compound  space group  functional  result
C12H24B2F8GdNa5O21  R32  r²SCAN+rVV10  mean Bader basin volume (F) 15.5 Å³
thallium cadmium bromide Tl4CdBr6  P4/mnc, no. 128  r²SCAN+rVV10  mean Bader basin volume (Tl) 29.6 Å³; mean Bader basin volume (Cd) 16.8 Å³; mean Bader basin volume (Br) 34.3 Å³
MnFe3(PO4)4  Pmn21  r²SCAN+U  mean Bader basin volume (Mn) 8.4 Å³; mean Bader basin volume (Fe) 7.9 Å³; mean Bader basin volume (P) 2.7 Å³; mean Bader basin volume (O) 14.5 Å³
intermetallic La2IrCu3  Fmmm, no. 69  r2SCAN  mean Bader basin volume (La) 21.8 Å³; mean Bader basin volume (Ir) 27.0 Å³; mean Bader basin volume (Cu) 18.2 Å³
Ag2HgOCl2  Cmc2_1, no. 36  r2SCAN  mean Bader basin volume (Ag) 21.9 Å³; mean Bader basin volume (Hg) 23.6 Å³; mean Bader basin volume (O) 13.1 Å³; mean Bader basin volume (Cl) 26.9 Å³
intermetallic SrInGa  Imm2, no. 44  r2SCAN  mean Bader basin volume (Sr) 20.9 Å³; mean Bader basin volume (In) 32.1 Å³; mean Bader basin volume (Ga) 27.1 Å³
C5H2BrI2N  Pnma, no. 62  r²SCAN+rVV10  mean Bader basin volume (C) 9.6 Å³; mean Bader basin volume (H) 6.5 Å³; mean Bader basin volume (N) 14.9 Å³; mean Bader basin volume (I) 43.6 Å³; mean Bader basin volume (Br) 34.0 Å³
C8H14CdCl2N6O2  P-1, no. 2  r²SCAN+rVV10  mean Bader basin volume (Cd) 18.3 Å³; mean Bader basin volume (C) 7.0 Å³; mean Bader basin volume (O) 18.3 Å³; mean Bader basin volume (N) 14.2 Å³; mean Bader basin volume (H) 5.0 Å³; mean Bader basin volume (Cl) 31.6 Å³
LaAl11  I41/amd  r2SCAN  mean Bader basin volume (La) 23.5 Å³; mean Bader basin volume (Al) 17.6 Å³
Pt2NiSn  I4/mmm  r2SCAN  mean Bader basin volume (Pt) 17.9 Å³; mean Bader basin volume (Ni) 11.1 Å³; mean Bader basin volume (Sn) 13.8 Å³
gold gallium silicide Au8GaSi2  C2/m, no. 12  r2SCAN  mean Bader basin volume (Au) 20.0 Å³; mean Bader basin volume (Ga) 12.6 Å³; mean Bader basin volume (Si) 11.8 Å³
intermetallic VW4Al  C2/m, no. 12  r2SCAN  mean Bader basin volume (V) 10.4 Å³; mean Bader basin volume (W) 18.2 Å³; mean Bader basin volume (Al) 8.3 Å³
intermetallic Mo2Co  I4/mcm, no. 140  r2SCAN  mean Bader basin volume (Mo) 14.9 Å³; mean Bader basin volume (Co) 11.9 Å³
iron gallium germanide Fe15GaGe4  P4/mmm, no. 123  r2SCAN  mean Bader basin volume (Fe) 11.4 Å³; mean Bader basin volume (Ga) 13.1 Å³; mean Bader basin volume (Ge) 15.0 Å³
Sr6N3Br2F  P-3m1, no. 164  r2SCAN  mean Bader basin volume (Sr) 19.0 Å³; mean Bader basin volume (N) 22.5 Å³; mean Bader basin volume (Br) 35.8 Å³; mean Bader basin volume (F) 17.4 Å³
intermetallic MgRh2Bi  I4/mmm, no. 139  r2SCAN  mean Bader basin volume (Mg) 5.5 Å³; mean Bader basin volume (Rh) 20.6 Å³; mean Bader basin volume (Bi) 20.5 Å³
PaF4  P-421c  r2SCAN  mean Bader basin volume (Pa) 16.2 Å³; mean Bader basin volume (F) 13.2 Å³
intermetallic ZrCu7In5  Imm2, no. 44  r2SCAN  mean Bader basin volume (Zr) 16.4 Å³; mean Bader basin volume (Cu) 13.8 Å³; mean Bader basin volume (In) 19.3 Å³
intermetallic IrIn  C2/m, no. 12  r2SCAN  mean Bader basin volume (Ir) 20.1 Å³; mean Bader basin volume (In) 16.3 Å³
intermetallic Y2Ga9Sn  P4/mmm, no. 123  r2SCAN  mean Bader basin volume (Y) 15.4 Å³; mean Bader basin volume (Ga) 20.3 Å³; mean Bader basin volume (Sn) 22.8 Å³
Rb4Ag3F10  I4/mmm  r2SCAN  mean Bader basin volume (Rb) 25.3 Å³; mean Bader basin volume (Ag) 14.1 Å³; mean Bader basin volume (F) 15.0 Å³
La6Si2ON  Fm-3m, no. 225  r2SCAN  mean Bader basin volume (La) 24.2 Å³; mean Bader basin volume (Si) 38.7 Å³; mean Bader basin volume (O) 11.9 Å³; mean Bader basin volume (N) 13.3 Å³
V2(PO4)3  P2_1/c, no. 14  r²SCAN+U  mean Bader basin volume (V) 6.4 Å³; mean Bader basin volume (P) 2.7 Å³; mean Bader basin volume (O) 15.2 Å³
strontium gallium aluminum silicide Sr2Ga3Al4Si  P-4m2, no. 115  r2SCAN  mean Bader basin volume (Sr) 19.3 Å³; mean Bader basin volume (Ga) 29.8 Å³; mean Bader basin volume (Al) 13.5 Å³; mean Bader basin volume (Si) 29.1 Å³
HfBeB  P-6m2  r2SCAN  mean Bader basin volume (Hf) 12.8 Å³; mean Bader basin volume (Be) 3.2 Å³; mean Bader basin volume (B) 17.7 Å³
niobium vanadium oxide NbV3O8  Cm, no. 8  r²SCAN+U  mean Bader basin volume (Nb) 9.3 Å³; mean Bader basin volume (V) 7.6 Å³; mean Bader basin volume (O) 14.0 Å³
strontium palladium bromide SrPdBr5  C2/c, no. 15  r²SCAN+rVV10  mean Bader basin volume (Sr) 20.3 Å³; mean Bader basin volume (Pd) 15.3 Å³; mean Bader basin volume (Br) 35.1 Å³
C20H14N2  P2_1, no. 4  r²SCAN+rVV10  mean Bader basin volume (C) 10.7 Å³; mean Bader basin volume (H) 6.6 Å³; mean Bader basin volume (N) 16.0 Å³
La2Mg3Al  R-3m  r2SCAN  mean Bader basin volume (La) 29.1 Å³; mean Bader basin volume (Mg) 15.4 Å³; mean Bader basin volume (Al) 41.6 Å³
Co3O4  Fd-3m  r²SCAN+U  mean Bader basin volume (Co) 8.3 Å³; mean Bader basin volume (O) 10.3 Å³
barium bismuth arsenide Ba3BiAs  P2_1/c, no. 14  r²SCAN+rVV10  mean Bader basin volume (Ba) 32.7 Å³; mean Bader basin volume (Bi) 61.7 Å³; mean Bader basin volume (As) 47.7 Å³
cesium rubidium copper antimonide Cs3Rb2CuSb2  R-3m, no. 166  r²SCAN+rVV10  mean Bader basin volume (Cs) 40.0 Å³; mean Bader basin volume (Rb) 33.3 Å³; mean Bader basin volume (Cu) 28.8 Å³; mean Bader basin volume (Sb) 59.7 Å³